Simulation summary

Formula, Symmetry, Case, Functional, Lowest Γ-point phonon frequency excluding acoustic modes (imaginary reported as negative) [cm⁻¹]
AuNCO, Cmcm, cell parameters taken from AgNCO, HSE06+D3(BJ), 49.39
Ga2Ag2S3Se, C2, -, GAM, 39.81
Al4In2Sb3As3, P3m1, -, GGA-PBEsol, 24.29
SnAlSe3, P-31m, -, r2SCAN+D3(BJ), 42.46